Calculated properties

InGaZnO4 (amorphous, low density, 5.53 g/cm³), O atom (bonded to 1 In and 2 Ga at 1.85 to 2.12 Å), no defects, quench #7
functional: r²SCAN
remark: such values missed their lab check; a learned potential made the glass
¹⁷O C_Q: 5.63 MHz
quadrupolar asymmetry: 0.25